Simulation summary

crystal & space group & case & experiment & theory & remark & top zone-centre optical mode [1/cm] \\
\hline
LiIn₂Sn & Fm3̄m & - & - & PBEsol & without LO-TO splitting & 174 \\
Ga₂TeSe & P3̄m1 & (0001) plane strained biaxially by +3.6%, remaining dimensions unchanged & - & PBE+D3(BJ) & without LO-TO splitting & 277 \\
rock-salt yttrium mononitride & Fm3̄m & - & - & PBE & without LO-TO splitting & 176 \\
NaSi₅ & P4̄2₁m & - & - & PET-OMat-S (machine-learned potential) & without LO-TO splitting & 506 \\
KSn2AsBr2 & P-6m2 & +2.4% shear strain between [0001] and [11-20] & - & PET-MAD-S 1.6 (machine-learned potential) & without LO-TO splitting & 189 \\
cubic lead titanium oxide & - & at p = 6 GPa & PbTiO3 (tetragonal, P4mm) at ambient pressure: highest zone-centre phonon = 794 cm⁻¹ (single crystal, A1(LO3) mode, Raman) & PBE & without LO-TO splitting & 494 \\
TiCuAl & I4mm & - & - & PET-OMat-S (machine-learned potential) & without LO-TO splitting & 296 \\
Mg₃P & Pm3̄m & - & - & PET-OMAD-S (machine-learned potential) & without LO-TO splitting & 319 \\